Simulation summary

HSE06 hybrid DFT run on atomistic model 2 of SiO2 on the (001) surface of silicon, Si atom (bonded to 2 O at 1.64 to 1.65 Å and 2 Si at 2.39 to 2.41 Å; 1.6 Å from the defect's centre; 1.4 Å into the Si from the interface) at a regular Si-Si bond with added H (charge -1; 1.6 Å into the Si from the interface) in a stack (remark: one small model of the interface) finished: net charge on Si from ground-state IAO population analysis = 0.96 e